DFT results

crystal  symmetry  system  method  remark  r2SCAN Boltzmann-transport lattice thermal conductivity κ_l along the best-conducting direction at 300 K [W/(m·K)]  mean κ_lat at 300 K with no phonon–isotope scattering (r2SCAN phonon BTE) [W/(m·K)]  BTE-calculated LTC along the a axis at 300 K using r2SCAN [W/(m·K)]  b-axis lattice thermal conductivity at 300 K from the Boltzmann transport equation with r2SCAN [W/(m·K)]  r2SCAN BTE lattice thermal conductivity along c at 300 K [W/(m·K)]
ScNi2Si2  I4/mmm  temperature: 300  DFT-r2SCAN  without scattering by electrons; metallic, and in good metals electrons carry most of the heat; the lattice part leaves out scattering by electrons, so may be too high  15.32  15.21  14.03  14.03  15.32